Simulation summary

- amorphous InGaZnO4 (cooled at 3 K/ps), O atom (bonded to 1 In, 1 Ga and 1 Zn; 2.77 Å from the defect) at an O vacancy holding one H (charge +1; as H on metal; the missing O was bonded to 2 Ga and 1 Zn; nearest metals Ga at 1.7 Å, Zn at 1.8 Å, Ga at 2.1 Å, Zn at 3.6 Å and In at 3.6 Å): LAK on r2SCAN geometries (remark: such values missed their lab check; a learned potential made the glass; includes a lasting rearrangement of the glass) C_Q(¹⁷O) 3.11 MHz
- amorphous indium gallium zinc oxide with an atomic ratio of In:Ga:Zn = 2:1:1, O atom (bonded to 2 In and 1 Ga; 2.77 Å from the defect) at interstitial H (charge -1; as H on metal; nearest metals In at 1.9 Å, In at 2.0 Å, Ga at 3.2 Å, Ga at 3.3 Å and In at 3.3 Å): LAK on r2SCAN geometries (remark: such values missed their lab check; a learned potential made the glass; usually not the lowest form at this charge; the sign means little, as η is near 1) C_Q(¹⁷O) -5.22 MHz
- amorphous In-Ga-Zn oxide (In:Ga:Zn = 2:2:1), O atom (bonded to 1 In, 1 Ga and 1 Zn; 2.72 Å from the defect) at interstitial H (charge -1; as a hydroxyl; nearest metals Ga at 2.3 Å, In at 2.4 Å, In at 2.4 Å, Zn at 2.5 Å and Ga at 2.5 Å): r2SCAN meta-GGA (remark: such values missed their lab check; a learned potential made the glass; it may ionize in a larger cell; metals trap two of the electrons, and in HSE06 such forms are almost never as stable as charge +1; the sign means little, as η is near 1) C_Q(¹⁷O) 3.10 MHz, quadrupole asymmetry parameter η 0.95
- amorphous In-Ga-Zn oxide (In:Ga:Zn = 1:1:2), O atom (bonded to 1 In, 1 Ga and 2 Zn; to 1 In, 2 Ga and 1 Zn without the defect; 3.96 Å from the defect) at interstitial H (charge -1; as a hydroxyl; nearest metals Zn at 2.4 Å, Zn at 2.5 Å, In at 2.7 Å, Zn at 2.8 Å and Zn at 3.3 Å): r2SCAN meta-GGA (remark: such values missed their lab check; a learned potential made the glass; metals trap two of the electrons, and in HSE06 such forms are almost never as stable as charge +1; includes a lasting rearrangement of the glass) C_Q(¹⁷O) -2.39 MHz, quadrupole asymmetry parameter η 0.51
- amorphous In-Zn mixed oxide with a molar In-to-Zn ratio of 1:3, O atom (neighbours Zn at 1.92 Å (which has 3 O), Zn at 1.98 Å (4 O), In at 2.15 Å (6 O); 2.23 Å from the defect) at an O vacancy holding one H (charge -1; as H on metal; the missing O was bonded to 1 In and 3 Zn; nearest metals Zn at 1.5 Å, Zn at 1.7 Å, Zn at 1.8 Å, Zn at 2.6 Å and Zn at 2.9 Å): LAK on r2SCAN geometries (remark: such values missed their lab check; a learned potential made the glass; metals trap two of the electrons, and in HSE06 such forms are almost never as stable as charge +1) C_Q(¹⁷O) 4.36 MHz, quadrupole asymmetry parameter η 0.72
- amorphous indium gallium zinc oxide with an atomic ratio of In:Ga:Zn = 1:3:2, O atom (bonded to 1 Ga and 2 Zn at 1.84 to 1.94 Å), quenched, defect-free, sample ID 2: LAK on r2SCAN geometries (remark: such values missed their lab check; a learned potential made the glass) C_Q(¹⁷O) 3.57 MHz
- amorphous In-Ga mixed oxide with a molar In-to-Ga ratio of 1:1, O atom (bonded to 1 In and 3 Ga; to 1 In and 2 Ga without the defect; 2.91 Å from the defect) at interstitial H (charge -1; as a hydroxyl; nearest metals Ga at 2.5 Å, Ga at 2.5 Å, Ga at 2.5 Å, In at 2.5 Å and Ga at 3.1 Å): HSE06 on r2SCAN geometries (remark: such values missed their lab check; a learned potential made the glass; metals trap two of the electrons, and in HSE06 such forms are almost never as stable as charge +1; includes a lasting rearrangement of the glass) C_Q(¹⁷O) -2.12 MHz
- amorphous indium gallium zinc oxide with an atomic ratio of In:Ga:Zn = 4:1:1, O atom (bonded to 2 In and 1 Ga; 2.60 Å from the defect) at an O vacancy (charge +2; the missing O was bonded to 2 In, 1 Ga and 1 Zn; nearest metals Ga at 2.3 Å, In at 2.3 Å, In at 2.5 Å, Zn at 2.7 Å and In at 3.6 Å): r2SCAN meta-GGA (remark: such values missed their lab check; a learned potential made the glass; includes a lasting rearrangement of the glass) C_Q(¹⁷O) 4.94 MHz, quadrupole asymmetry parameter η 0.57
- amorphous indium gallium zinc oxide with an atomic ratio of In:Ga:Zn = 4:2:3, O atom (bonded to 3 In and 1 Zn at 2.09 to 2.35 Å), quenched, defect-free, sample ID 6: LAK on r2SCAN geometries (remark: such values missed their lab check; a learned potential made the glass) C_Q(¹⁷O) -2.09 MHz
- amorphous indium gallium zinc oxide with an atomic ratio of In:Ga:Zn = 2:1:2, O atom (bonded to 2 In, 1 Ga and 1 Zn; 3.92 Å from the defect) at interstitial H (charge -1; as H on metal; nearest metals Zn at 1.8 Å, In at 1.8 Å, Zn at 3.0 Å, Ga at 3.0 Å and In at 3.0 Å): r2SCAN meta-GGA (remark: such values missed their lab check; a learned potential made the glass; usually not the lowest form at this charge; includes a lasting rearrangement of the glass; the sign means little, as η is near 1) C_Q(¹⁷O) -2.62 MHz, quadrupole asymmetry parameter η 0.93
- amorphous indium gallium zinc oxide with an atomic ratio of In:Ga:Zn = 5:1:3, O atom (bonded to 1 In, 1 Ga and 2 Zn; 2.69 Å from the defect) at interstitial H (charge -1; as a hydroxyl; nearest metals Zn at 2.4 Å, In at 2.6 Å, In at 2.7 Å, In at 2.7 Å and In at 2.8 Å): r2SCAN meta-GGA (remark: such values missed their lab check; a learned potential made the glass; it may ionize in a larger cell; metals trap two of the electrons, and in HSE06 such forms are almost never as stable as charge +1) C_Q(¹⁷O) 2.13 MHz, quadrupole asymmetry parameter η 0.35
- amorphous Ga-Zn mixed oxide with a molar Ga-to-Zn ratio of 1:5, O atom (neighbours Zn at 1.81 Å (which has 3 O), Zn at 1.98 Å (4 O), Zn at 2.01 Å (4 O); 3.54 Å from the defect) at interstitial H (charge -1; as H on metal; nearest metals Zn at 1.6 Å, Zn at 1.8 Å, Zn at 2.6 Å, Ga at 2.9 Å and Zn at 3.2 Å): r2SCAN meta-GGA (remark: such values missed their lab check; a learned potential made the glass; usually not the lowest form at this charge; the sign means little, as η is near 1) C_Q(¹⁷O) 3.22 MHz, quadrupole asymmetry parameter η 0.93
- amorphous In-Ga oxide (In:Ga = 3:1), O atom (bonded to 4 In at 2.14 to 2.40 Å), defect-free, quenched sample 4: r2SCAN meta-GGA (remark: such values missed their lab check; a learned potential made the glass) C_Q(¹⁷O) 3.38 MHz, quadrupole asymmetry parameter η 0.03
- amorphous In-Ga-Zn oxide (In:Ga:Zn = 3:2:1), O atom (bonded to 3 Ga; 2.71 Å from the defect) at an O vacancy (charge 0; the missing O was bonded to 2 In and 2 Ga; nearest metals In at 2.1 Å, In at 2.1 Å, Ga at 2.1 Å, Ga at 2.4 Å and In at 3.5 Å): HSE06 on r2SCAN geometries (remark: such values missed their lab check; a learned potential made the glass) C_Q(¹⁷O) 5.19 MHz
- amorphous In-Ga-Zn oxide (In:Ga:Zn = 1:3:6), O atom (bonded to 1 Ga and 2 Zn; 2.81 Å from the defect) at interstitial H (charge -1; as H on metal; nearest metals Ga at 1.7 Å, Zn at 1.8 Å, Ga at 2.2 Å, Ga at 2.6 Å and In at 3.5 Å): r2SCAN meta-GGA (remark: such values missed their lab check; a learned potential made the glass; usually not the lowest form at this charge) C_Q(¹⁷O) 4.31 MHz, quadrupole asymmetry parameter η 0.39
- amorphous indium gallium zinc oxide with an atomic ratio of In:Ga:Zn = 10:1:1, O atom (bonded to 4 In; 3.61 Å from the defect) at an O vacancy (charge 0; the missing O was bonded to 3 In; nearest metals In at 1.8 Å, In at 1.8 Å, In at 3.0 Å, In at 3.2 Å and In at 3.5 Å): HSE06 on r2SCAN geometries (remark: such values missed their lab check; a learned potential made the glass) C_Q(¹⁷O) 3.32 MHz